First-principles data

[GGA-PBEsol] As₂O₃ in P6₃mc: average electron effective mass = 0.65 mₑ
[GGA-PBEsol] Al₃Sc₂In₂N₇ in I4/mmm, (001) in-plane biaxial strain of +1.5%: average electron effective mass = 0.31 mₑ
[TPSS] K₂SiS₃ in C2/m: average electron effective mass = 0.88 mₑ
[HSE06+D3] ZrPt₂Se₆ in C2/m, (001) in-plane biaxial strain of +1.2%: average electron effective mass = 0.59 mₑ
[GGA-PBEsol] KScSiSe₂S₂ in P2₁ (remark: doubtful): average electron effective mass = 1.41 mₑ
[GGA-PBEsol] Pb₂ZrO₂Se₂ in I4/mmm, +3% uniaxial deformation along [110], cell otherwise fixed: average electron effective mass = 0.26 mₑ
[GGA-PBEsol] A-type Lu₂O₃: average electron effective mass = 0.39 mₑ
[r²SCAN] Rb2LiRhF6 in Fm-3m: average electron effective mass = 2.97 mₑ
[GGA-PBEsol] Ga₂B₃N₅ in Cm, (010) in-plane biaxial strain of -0.75%: average electron effective mass = 0.43 mₑ
[rev-vdW-DF2] Ga₂Al₃B₃N₈ in P6̄m2: average electron effective mass = 0.72 mₑ
[rVV10] C₁₈H₄F₄N₄S₄ in P1̄, at a pressure of 2 GPa (remark: doubtful: the cell isn't fully relaxed): average electron effective mass = 0.82 mₑ
[SCAN] GeGaPSe in P3m1: average electron effective mass = 0.26 mₑ